Calculated properties

Sr3Ir2Sb4 (C2/m); r2SCAN+rVV10; nearest neighbours (Ir–Sb) 2.62 Å; nearest neighbours (Sr–Ir) 3.28 Å; nearest neighbours (Sr–Sb) 3.31 Å
Mn3In2F8 (C2/m); r2SCAN+U+rVV10; electron mass within layers 0.83 m_e; electron density of states mass 2.1 m_e; effective density of conduction states at 300 K 7.9e+19 per cm³; distance to the next conduction band of its spin 0.01 eV; hole mass 3.9 m_e; hole mass within layers 4.6 m_e
Ni9RhPt2 (#123); r2SCAN meta-GGA; net moment 0.8 μB per atom
TlPbSeI (#160); r2SCAN shifted to the HSE06 gap+SOC; calculated onset above band gap 0.36 eV; onset of direct absorption at 10 per μm 1.96 eV; direct absorption at 589 nm 14 per μm; efficiency of an ideal solar cell 0.5 μm thick by direct absorption 21.8 %
BaV2F8 (#12); r2SCAN+U; electron density of states mass 20 m_e; effective density of conduction states at 300 K 2.3e+21 per cm³; distance to the next conduction band of its spin 0.01 eV; hole density of states mass 33 m_e; effective density of valence states at 300 K 4.8e+21 per cm³; distance to the next valence band of its spin 0.08 eV
ordered W0.5Mo0.5Si2 (#123); r2SCAN meta-GGA; energy of formation -0.4 eV per atom
Co3CuGa4 (P4/mmm); r2SCAN meta-GGA; electrons per atom (filled shells, Ga 4p) 2.4; band centre from the Fermi level (filled shells, Ga 4p) -4.64 eV
YCu2GaSi (#107); r2SCAN meta-GGA; shear modulus 61.2 GPa; Young's modulus 156 GPa; Poisson ratio 0.27; density 6.43 g/cm³; hydrostatic bulk modulus 114 GPa; universal anisotropy index 0.21